- Nb$_5$N$_6$(0001) grown on AuZn(111): r²SCAN+rVV10 work of separation 2.16 J/m², shortest distance across 2.54 Å, contact potential -1.08 eV
- NbPd$_3$(101) grown on RbYS$_2$(10-14): r²SCAN+rVV10 (remark: this method failed a lab check: work of separation) work of separation 1.76 J/m²